According to RPBE-D3(0) on r2SCAN+rVV10 geometries, one HCl molecule on free-standing monolayer h-BN with a ten-atom hole (two fused rings) whose 8 rim atoms each carry one H (the relaxed defect's two sides differ, and one is called the upper) (remark: r2SCAN+rVV10 missed its lab check on the few such cases measured; partly strain, at r2SCAN+rVV10's lattice constant) has a barrier to pass through the sheet from its physisorption well on the upper side of 0.20 eV.